hexagonal CdTe (cadmium telluride) (P6_3/mmc); PET-OMat-S (machine-learned potential); total energy with respect to the NaCl-type structure -42.64 meV atom⁻¹
wurtzite magnesia (P6_3mc); DFT-PBEsol (remark: doubtful: it includes the strain energy of another functional's geometry); total energy with respect to the NaCl-type structure 116.0 meV atom⁻¹
AgCl (Pm-3m); PBE+D3(BJ); total energy with respect to the NaCl-type structure 94.09 meV atom⁻¹